{"compound": "hcp Al", "method": "PBE", "density of states within about 0.4 eV of the Fermi level [states/eV per atom]": 0.415}
{"compound": "HfTa₃C₄", "space_group": "Pm3̄m", "method": "PBEsol", "density of states within about 0.4 eV of the Fermi level [states/eV per atom]": 0.284, "highest zone-centre vibration of the computed cell [cm⁻¹]": 665.1}
{"compound": "ordered Hf₀.₅Zr₀.₅C", "space_group": "P4/mmm", "method": "PBEsol", "density of states within about 0.4 eV of the Fermi level [states/eV per atom]": 0.152, "shear modulus (Hill average) [GPa]": 181.2, "Young's modulus (Hill average) [GPa]": 436.3, "highest zone-centre vibration of the computed cell [cm⁻¹]": 565.8, "energy of mixing from ZrC and HfC in the Fm-3m structure [meV/atom]": 4.549, "Poisson's ratio (Hill average)": 0.204}
{"compound": "Pt", "space_group": "Fm3̄m", "method": "PBE+SOC", "remark": "doubtful", "density of states within about 0.4 eV of the Fermi level [states/eV per atom]": 1.381}